Cu2CrS4 [I-42m], sheet, 1 layer; optB88-vdW; E_vac − E_CBM: 5.18 eV
Ge2NiPd2Ru [P42/nmc]; DFT-HSE06; density of states N(E) averaged over approximately EF ± 0.4 eV: 0.444 states/eV per atom
SbSc2Se [P-6m2], (11-20) surface plane, d_slab = 3.9 Å; DFT-HSE06; calculated Eg: 0.00 eV
AuCu7Pt [Imm2]; PET-OMAD-S (machine-learned potential); E_form: -0.06 eV per atom
Mg2Si [Fm-3m]; GAM; calculated maximum bandgap in the neighbourhood of the Fermi energy: 0.348 eV; calculated electronic gap between occupied and empty levels: 0.348 eV; vs measured: band gap = 0.77 eV (antifluorite, 0 K)
YbAgGe [P-62m]; DFT-r2SCAN; elastic modulus C44: 53.12 GPa; polycrystalline Poisson's ratio ν (Hill average): 0.293; polycrystalline longitudinal sound velocity: 3.618 km/s; polycrystalline shear wave velocity: 1.958 km/s; θD from elastic constants: 237.3 K; vs measured: C44 = 34.4 GPa (single crystal, 4.2 K, zero magnetic field, ultrasonic phase comparison)
MgZn2Se2Te [P3m1], neutral Te-on-Se antisite (site 3 of 4), 48-atom cell, from the pure elements; WC (remark: doubtful: it includes the strain energy of another functional's geometry); formation energy: 0.92 eV
SSi2 [P21/m]; r2SCAN+rVV10; K0: 41 GPa
Br6GeMn2 [C2/m], freestanding sheet, 1 ML; vdW-DF-C09; E_vac − E_CBM: 4.46 eV
Ag5Al7 [Pm], gold-for-silver substitution (site 4 of 5), site fraction 1/10; AM05; density of states N(E) averaged over approximately EF ± 0.4 eV: 0.321 states/eV per atom
AlInO2Ti6 [Amm2]; SevenNet-0 (machine-learned potential); cell volume per atom: 14.6 Å³/atom
InIr2W [P4/mmm]; DFT-r2SCAN; cell length a: 2.869 Å; lattice parameter c: 7.681 Å; density: 17.94 g/cm³; mean distance to the closest neighbouring atom: 2.751 Å; smallest interatomic separation: 2.712 Å
MgRuO4 [Pnc2]; DFT-r2SCAN; density of states N(E) averaged over approximately EF ± 0.4 eV: 0.625 states/eV per atom
CFFrO3Pb [P-6m2], (11-20) surface plane, d_slab = 5.4 Å; N12-SX; calculated direct gap Eg,dir: 5.057 eV
HfNb2P [Cmcm], Ti substituting for Hf, 1 in 6; DFT-PBEsol; density of states N(E) averaged over approximately EF ± 0.4 eV: 0.542 states/eV per atom
Ge7SbSi16 [C2/m], close pair; GFN1-xTB (tight binding); pair binding energy (negative = bound): -0.153 eV
zinc-blende MgSe [F-43m], molybdenum-for-magnesium substitution, site fraction 1/27; PBE0 (remark: doubtful: a hybrid seldom loses a moment, so this one has probably kept a false state from its start); calculated maximum bandgap in the neighbourhood of the Fermi energy: 2.217 eV; calculated electronic gap between occupied and empty levels: 2.217 eV; total magnetization of the cell: 0.000 Bohr magnetons; largest single-site spin moment (m_max): 0.000 Bohr magnetons; vs measured: undoped MgSe (zinc blende, F-43m): band gap = 4.05 eV (300 K)
MoTa7 [Pmmm], vanadium-for-tantalum substitution (site 4 of 5), site fraction 1/28; DFT-HSE06; density of states N(E) averaged over approximately EF ± 0.4 eV: 0.909 states/eV per atom
Pb3Se2SnTe2 [Imm2]; DFT-r2SCAN (remark: doubtful: the cell and its end members may not have kept one structure); E_mix (ref. Pb2SeTe and Sn2SeTe, both I41/amd): 3.357 meV atom⁻¹
Ge [P42/mnm], (100) surface plane, hydrogen-terminated film, 11.2 Å thick; DFT-PBEsol; IP: 5.04 eV
HgRb2SnTe4 [I-42m], calcium-for-rubidium substitution, site fraction 1/8; DFT-HSE06 (remark: doubtful); substitution energy: 0.00 eV
Al3IrNi2Y3 [P31m], neutral vacant aluminum site, 27-site supercell; DFT-PBEsol; density of states N(E) averaged over approximately EF ± 0.4 eV: 0.749 states/eV per atom
Ga2Ni8Sb [C2/m], (001) surface plane, d_slab = 5.5 Å; HSEsol; density of states N(E) averaged over approximately EF ± 0.2 eV: 0.651 states/eV per atom
Mg2C3 [Pnnm], Ni substituting for C (2-fold site), 1 in 24; DFT-HSE06; calculated maximum bandgap in the neighbourhood of the Fermi energy: 1.092 eV; calculated electronic gap between occupied and empty levels: 1.006 eV
Fe9Mn2Pt [P2/m], lithium-for-manganese substitution, site fraction 1/6; DFT-r2SCAN (remark: doubtful: the cell isn't fully relaxed); density of states N(E) averaged over approximately EF ± 0.4 eV: 0.665 states/eV per atom; spin polarisation in the vicinity of the Fermi level: -56.75 %; total magnetization of the cell: 92.59 Bohr magnetons; largest single-site spin moment (m_max): 3.453 Bohr magnetons
PtTe2 [P63mc], freestanding sheet, 1 ML; r2SCAN+D3(BJ); cleavage energy Ecl: 0.47 J/m^2
PdZn7 [Fm-3m], magnesium-for-zinc substitution (next to 12 Zn), site fraction 1/28; r2SCAN+SOC; density of states N(E) averaged over approximately EF ± 0.4 eV: 0.239 states/eV per atom
BaCO3 [Imm2], N substituting for O (4-fold site), 1 in 18; DFT-r2SCAN; total magnetization of the cell: 1 Bohr magnetons; largest single-site spin moment (m_max): 0.583 Bohr magnetons
C2N2PbS2 [C2/c], neutral vacant carbon site, relative to the pure elements, supercell of 28 atoms; SevenNet-l3i5 (machine-learned potential); formation energy: 1.18 eV
TaTiSi2, (11-20) film, about 7 Å thick ({110} on the underlying cubic axes), with C for the outermost Si; DFT-PBEsol; mean distance to the closest neighbouring atom: 2.184 Å; thickness excluding van der Waals radii: 5.006 Å; dNN between a substituted site and the rest of the film: 2.047 Å
RhPt2Ga2 [P-3m1], (10-11) surface, 8.8 Å film; DFT-r2SCAN; E_surf: 1.54 J/m^2
TaMoS2Se2 [P2/m]; r2SCAN+D3(BJ); E_form: -0.99 eV per atom